When a surface Rh atom (bonded to 9 Rh, and to N of the adsorbate; 0.1 Å above the adsorbate-free surface's top heavy atom) beside intact adsorbed tBuNH2 on bare Rh(111) (coverage 1.01 per nm²) is calculated with r2SCAN+rVV10, the shortest Rh–Rh bond is 2.69 Å, the max. Rh-Rh bond distance is 2.75 Å and the d(Rh–N_ads) is 2.14 Å.